Computed values

We ran mBJ on rhombohedral ordered Ge$_{0.2}$Si$_{0.8}$C (No. 160) and found that its calculated bandgap is 2.4 eV.
When tetragonal MnFeAl$_2$ (No. 123) is calculated with PBEsol, the density of states within about 0.2 eV of the Fermi energy is 0.797 states/eV per atom, the ⟨v$_F$⟩ is 2.659 10⁵ m/s, the spin polarization near E$_F$ is -61.22 % and the maximum spin magnetic moment on a single atom is 2.115 μB.
When a neutral N vacancy (site 4 of 6) in GaAlN2 (Cm) (24-atom cell, from the pure elements) is calculated with PBEsol, the E$_{form}$ is 4.5 eV.
We ran AM05 on rhombohedral Mo$_2$Si$_3$C$_5$ (No. 160) and found that its density of states within about 0.4 eV of the Fermi energy is 0.349 states/eV per atom.
When monoclinic ordered PtS$_{0.5}$Se$_{1.5}$ (No. 6) is calculated with LDA, the density of states within about 0.2 eV of the Fermi energy is 0.158 states/eV per atom.
When the (0001) surface of Mn3Ir (P63/mmc) (4.0 Å film) is calculated with r2SCAN (remark: doubtful), the density of states within about 0.2 eV of the Fermi energy is 1.054 states/eV per atom.
When an orthorhombic SiWO$_4$(100) slab (No. 65) (6.4 Å thin film) is calculated with LDA, the density of states within about 0.2 eV of the Fermi energy is 0.096 states/eV per atom.
When Mg replacing Li (MgLi) in hexagonal LiHg$_3$ (No. 194) (doped at 1 in 6, biaxially strained by +1.2% in the (0001) plane) is calculated with r2SCAN (remark: doubtful: it includes the strain energy of another functional's geometry), the substitution energy is 0.4 eV.
We ran MACE-MPA-0 (machine-learned potential) on orthorhombic NbW (No. 65) and found that its cell volume per atom is 17 A^3/atom.
When neutral H at an interstitial site (H$_\text{i}$) in willemite-II Si$_3$N$_4$ (N-rich environment, 28 atoms per supercell) is calculated with PBEsol, the E$_{form}$ is 2.9 eV.
When a (100) film of IrPtSi$_2$ (film thickness ~7 Å, plane indexed on the ordered lattice, Ru replacing the outermost Ir atoms) is calculated with LDA, the E$_{vac}$ − E$_F$ is 5.0 eV.
When an orthorhombic PbSiGe$_2$(100) slab (No. 31) (6.3 Å thin film) is calculated with PBE, the E$_{surf}$ is 0.5 J/m².
We ran r2SCAN on N replacing O (NO) (next to 2 Ir and 1 Ru) in orthorhombic RuIrO$_4$ (No. 65) (1-in-16 doping, with -1.5% equibiaxial strain parallel to (100), a {110} plane of the underlying tetragonal lattice) (remark: doubtful: it includes the strain energy of another functional's geometry) and found that its substitution energy is 2.2 eV.
We ran PBEsol on trigonal CuZnO$_2$ (No. 156) and found that its density of states within about 0.4 eV of the Fermi energy is 0.699 states/eV per atom.
When Hf replacing Zr (HfZr) in hexagonal ZrTaB$_4$ (No. 191) (1 out of 4) is calculated with PBE, the density of states within about 0.4 eV of the Fermi energy is 0.231 states/eV per atom.
When a neutral vacancy on the Si sublattice (VSi) (site 2 of 6) in monoclinic ordered TiTa$_{0.5}$Nb$_{0.5}$Si$_4$ (No. 8) (supercell of 24 atoms) is calculated with PBEsol, the average nearest-neighbor outward relaxation at the defect site is -0.074 angstrom and the maximum host-atom displacement is 0.275 angstrom.